Q: What does r2SCAN meta-GGA give for the Rh(111)/Si-terminated 3C-SiC(111) coincidence interface containing Ni (one solute per 0.75 nm² of interface, lattice-matched at 4:3 surface cells with a 30° twist, mismatch strain of 0.7% and 0.7% taken up by SiC) (remark: not checked against measurements; an idealized interface, with no sites tried inside the SiC; the conductor would break within itself first; includes a transfer of charge that parted faces wouldn't have)?
A: The free-surface segregation energy from a substitutional site in bulk Rh (negative if bound) (solute on the SiC fracture surface) is 0.04 eV.

Task: estimate the r2SCAN meta-GGA result for magnesium at the Σ5 (310)[001] symmetric tilt grain boundary in fcc rhodium (solute concentration at the boundary of 1 atom/0.91 nm²) (remark: not checked against measurements).
Answer: free-surface segregation energy from a substitutional site in bulk Rh (negative if bound) (solute at its most stable site on either fracture surface) -1.17 eV